DFT results

MACE-MPA-0 (machine-learned potential) run on Te2Ta2O9 (#43) finished: lowest optical phonon at the zone centre (negative if imaginary) = -27.03 cm⁻¹
optB88-vdW run on Mg2ZnO3 (#164) finished: hole mass (harmonic mean over directions) = 1.129 m_e